First-principles data

Calculations on LuGaO3 [R32] with PET-MAD-S 1.6 (machine-learned potential) yield a c44 of 74.89 GPa, a νH of 0.314, a longitudinal sound speed in the polycrystalline material of 5.869 km s⁻¹, a transverse sound velocity vt of the polycrystalline aggregate of 3.058 km s⁻¹ and a θD^el of 450.5 K.

With PET-MAD-S 1.6 (machine-learned potential), we obtain for Ca₂Zn₂AsS₂Cl [Imm2] a minimum optical phonon frequency ω_min at the Γ point (imaginary modes negative) of -144.7 cm^-1.

With PET-OMat-S (machine-learned potential), we obtain for Zn₆S₃Se₂Te [P31m] a formation energy from the elements of -0.69 eV/atom.

With GGA-PBEsol, we obtain for Cd₃Zn₂SSe₄ [R3m] (remark: doubtful) an ε(0) of 11.0.